First-principles data

PbHfO4 (space group P2/c), element: O / r²SCAN / energy of a vacancy of O in a face: 0.41 eV
Ce₃CmO₈ (space group Pm3̄m, cubic), element: O / r²SCAN / energy of a vacancy of O in a face: 0.76 eV
manganese tungsten oxide MnW₇O₂₄ (space group P1̄, triclinic), element: O / r2SCAN+U / energy of a vacancy of O in a face: -1.12 eV
lithium lead tungsten oxide Li₂PbW₃O₁₂ (space group P2/c, monoclinic), element: O / r2SCAN+U / energy of a vacancy of O in a face: 0.02 eV
cobalt vanadium oxide CoVO₄ (space group Cmcm, orthorhombic), element: O / r²SCAN / energy of a vacancy of O in a face: -2.31 eV
MnO₆TeZn (space group P4₂nm, tetragonal), element: O / r2SCAN+U / energy of a vacancy of O in a face: -0.46 eV
MoO₆Te (space group Pc, monoclinic), element: O / r2SCAN+U / energy of a vacancy of O in a face: -0.67 eV
Sr2Nb2O7 (space group Cmc21) / r²SCAN / energy of a vacancy of O in a face: 5.60 eV
iron chromium vanadium oxide Fe₃CrV₄O₁₆ (space group C2, monoclinic) / r2SCAN+U / energy of a vacancy of O in a face: 2.09 eV
Tl2WO6 (space group P2/c), element: O / r2SCAN+U / energy of a vacancy of O in a face: 0.57 eV
LuWO4 (space group P2/c) / r2SCAN+U / energy of a vacancy of O in a face: 5.10 eV
Mn₄O₂₄P₆Sr (space group R3̄, rhombohedral), element: O, u: Mn 0 / r2SCAN+U with 0 eV on Mn / energy of a vacancy of O in a face: 0.01 eV
bismuth niobium oxide BiNb₅O₁₅ (space group P1̄, triclinic), element: O / r²SCAN / energy of a vacancy of O in a face: -0.58 eV
chromium titanium oxide CrTiO₅ (space group Pnma, orthorhombic), element: O / r2SCAN+U / energy of a vacancy of O in a face: 2.43 eV
lanthanum bismuth oxide LaBiO₄ (space group P2₁, monoclinic) / r²SCAN / energy of a vacancy of O in a face: -0.18 eV
copper metavanadate (CuV₂O₆) (space group P1̄, triclinic), element: O / r2SCAN+U / energy of a vacancy of O in a face: 2.35 eV